Simulation summary

(001)-oriented KF surface (No. 225), 13.6 Å thick / r2SCAN meta-GGA (remark: doubtful: it includes the strain energy of another functional's geometry) / surface energy per unit area 0.2 J/m2
CuSi2P3 (No. 156) / DFT (PBE) / density of states within about 0.2 eV of the Fermi energy 0.348 states/eV per atom
GeSiO4 (I41md), (110) surface, 4.3 Å film / HSE06@PBE / ionisation energy 10.1 eV
LaSi2NbO8 (I-4m2), (100) surface, 3.4 Å film / MACE-MPA-0 (machine-learned potential) / surface energy per unit area 0.7 J/m2
ordered Ge1.5Sn1.5N4 (No. 5), neutral N-site vacancy (V_{N}) (site 2 of 4), 28-atom simulation cell / DFT (PBEsol) / average outward relaxation of the first-neighbor shell around the defect -0.137 angstrom / largest displacement magnitude among host-lattice atoms 0.310 angstrom
CeS (Fm-3m), (110) surface, 7.9 Å film / MACE-MPA-0 (machine-learned potential) / surface energy per unit area 1.1 J/m2
NbP (I41md) / DFT-LDA / volume 15 A^3/atom
MgTiN2 (Pnma), V substituting for Ti, 25% V / r2SCAN meta-GGA / total magnetization of the cell 1 Bohr magnetons / largest local spin magnetic moment μ_spin 0.792 Bohr magnetons
Si3CGe2 (P3m1), Ga substituting for Si (next to 1 C), 1 in 12 / DFT (PBEsol) / ΔE_sub 0.4 eV
MgY2GeSb (Pmc21) / PW91 (remark: doubtful: it includes the strain energy of another functional's geometry) / E_mix (ref. MgY2Ge2 and MgY2Sb2, both P4/mbm) 60.01 meV atom⁻¹
In4BrCl3 (Cm) / r2SCAN meta-GGA / average distance d_avg from Br to the 5 nearest atoms 3.153 angstrom / average distance d_avg from Cl to the 5 nearest atoms 3.129 angstrom
(11-20)-oriented NaMoSO surface (No. 160), 7.6 Å thick / DFT (PBEsol) (remark: doubtful: the cells may differ in a second way, such as a distortion that only some of them made, so their differences needn't come from the stated change) / density of states within about 0.2 eV of the Fermi energy 0.364 states/eV per atom
Rb4PdPtC4 (C2/m), (010) surface, 10.7 Å film / PET-OMat-S (machine-learned potential) / surface energy per unit area 0.3 J/m2
W2MoSi6 (C222) / vdW-DF-C09 (remark: doubtful: it includes the strain energy of another functional's geometry) / ΔE_f -0.4 eV per atom
Y2S3 (No. 60) / r2SCAN meta-GGA / theoretical band-gap energy 2.4 eV; vs lab value: Y2S3 (monoclinic, P21/m): band gap = 2.58 eV
(010)-oriented orthorhombic MgSiN2 surface, 16.2 Å thick / PBE+D3(BJ) / electron affinity (EA) 2.6 eV